First-principles data

Q: What does r²SCAN give for Pt2CdZn (P4/mmm)?
A: The free-carrier plasma frequency is 7.19 eV, the root-mean-square Fermi velocity is 11.6 ×10⁵ m/s, the bulk resistivity × electron mean free path is 11.6 ×10⁻¹⁶ Ω m², the smallest intraband plasma frequency is 6.77 eV, the highest plasma frequency ω_p in any direction is 7.96 eV and the product of bulk resistivity and mean free path (ρ_0λ) along the optimal axis is 9.72 ×10⁻¹⁶ Ω m².

Q: What does r²SCAN+rVV10 give for C₁₇H₂₁NO (P1̄, triclinic)?
A: The principal EFG component V_zz at the O site is -15.3 ×10²¹ V/m², the (V_xx − V_yy)/V_zz at the O site is 0.21, the magnitude of e²qQ/h at the O site is 9.50 MHz, the frequency of the uppermost O NQR line is 2.82 MHz, the principal EFG component V_zz at the N site is -7.76 ×10²¹ V/m² and the (V_xx − V_yy)/V_zz at the N site is 0.12.